Relaxed structures from a DFT study of the gas-phase ligand exchange AlH2F + SiH4 → AlH3 + SiH3F

They can include metastable forms and fragments. Learned potentials proposed many of the starting structures.

The products' complex (1 Al, 1 F, 6 H and 1 Si atoms, singlet), relaxed in ωB97X-D3(BJ):
9
pbc="F F F"
Al -1.539 0.669 0.06
F 0.483 0.796 0.218
H -1.957 1.035 1.548
H -1.79 1.691 -1.13
Si 1.364 -0.589 -0.052
H -1.389 -0.886 -0.311
H 0.952 -1.579 0.956
H 2.756 -0.136 0.154
H 1.12 -1.003 -1.444
